First-principles data

IrO2 [P42/mnm, tetragonal], Cl in an interstitial position, other low-energy position, Cl in place of a host O pushed off-site, Cl neighbors Ir ×3 and O ×4, Cl offset 0.26 Å from the nearest regular O lattice site / PBEsol on rescaled r²SCAN geometries (remark: not checked against measurements) / ZPE-uncorrected site energy measured from the r2SCAN-preferred chlorine site (coordination of 3 Ir and 2 O, host oxygen displaced off the lattice sites) 0.03 eV
V2N [P-31m, trigonal], O in an interstitial position, another low-energy site, O coordinated by 6 V and 1 N, host N displaced off its lattice sites, 1.89 Å from the nearest ideal V site / r2SCAN (remark: not checked against measurements) / relative energy E_rel with respect to the site most favoured by r2SCAN (O with 6 V and 2 N neighbours, no zero-point correction) 0.07 eV